Simulation summary

compound, symmetry, case, functional, electronic density of states near the Fermi level (within about 0.2 eV) [states/eV per atom]
Ta3WN4, "Imm2, #44", "(100) slab, 5.8 Å thick", DFT-PBEsol, 0.530